r²SCAN+rVV10 predicts that the reaction Cl(g) → Cl(surface) on Au(111) surface carrying 10.3 adsorbed chlorine atoms per nm², with no termination before adsorption (in-plane supercell area: 0.87 nm2) (remark: this method missed its lab check; a rebuilt layer, which a real surface needn't reach) has an avg. reaction energy, zero to current coverage of -2.31 eV. HSE06//r²SCAN+rVV10 gives the reaction OH(surface) + HBr(g) → Br(surface) + H2O(g) on hydroxylated monoclinic ZrO₂ (001) slab, 7.5 bridging OH per nm², 3.7 OH per nm² replaced by Br (in-plane supercell area: 1.07 nm2) (remark: not checked against measurements) an avg. reaction energy, zero to current coverage of -0.01 eV and a mean differential reaction energy over the coverage step from 1.9 per nm² to this coverage of 0.02 eV. r²SCAN+rVV10 gives the reaction HCl(g) → HCl(surface, split or whole) on GaN(10-10) with OH singly capping each uppermost Ga and H singly capping each uppermost N, at an adsorbed HCl loading of 6.1 per nm² (in-plane supercell area: 0.99 nm2) (remark: not checked against measurements; a rebuilt layer, which a real surface needn't reach) an avg. reaction energy, zero to current coverage of -1.12 eV and a mean differential reaction energy over the coverage step from 4.1 per nm² to this coverage of -0.96 eV. rev-vdW-DF2//r²SCAN+rVV10 predicts that the reaction Br(g) → Br(surface) on originally adsorbate-free Si(111) in the (2×2) adatom/rest-atom reconstruction, with 11.7 Br nm⁻² added by adsorption (in-plane supercell area: 1.53 nm2) (remark: r2SCAN+rVV10 missed its lab check on metals; a rebuilt layer, which a real surface needn't reach; this coverage is unstable against its neighbours, or a lower structure was missed) has an avg. reaction energy, zero to current coverage of -2.88 eV. RPBE//r²SCAN+rVV10 predicts that the reaction 1/2 H2(g) → H(surface) on rutile-type SnO₂(110) with an adsorbed coverage of 9.3 H per nm² on the initially bare surface (in-plane supercell area: 1.29 nm2) (remark: not checked against measurements; a rebuilt layer, which a real surface needn't reach; sensitive to the slab's thickness) has an avg. reaction energy, zero to current coverage of -0.59 eV and a mean differential reaction energy over the coverage step from 6.2 per nm² to this coverage of -0.30 eV. r²SCAN+rVV10 predicts that the reaction HI(g) → I(surface) + 1/2 H2(g) on I-adsorbed ZrN(100) (θ = 9.5 I/nm², initially adsorbate-free surface) (in-plane supercell area: 0.84 nm2) (remark: not checked against measurements) has an avg. reaction energy, zero to current coverage of -1.49 eV. r²SCAN+rVV10 gives the reaction 1/2 S2(g) → S(surface) on Ir(100) surface carrying 3.4 adsorbed sulfur atoms per nm², with no termination before adsorption (in-plane supercell area: 1.18 nm2) (remark: this method missed its lab check) an avg. reaction energy, zero to current coverage of -3.85 eV and a mean differential reaction energy over the coverage step from 0.9 per nm² to this coverage of -3.86 eV. r²SCAN+rVV10 predicts that the reaction 1/2 F2(g) → F(surface) on Ag(100) surface carrying 0.8 adsorbed fluorine atoms per nm², with no termination before adsorption (in-plane supercell area: 1.33 nm2) (remark: this method missed its lab check) has an avg. reaction energy, zero to current coverage of -3.05 eV.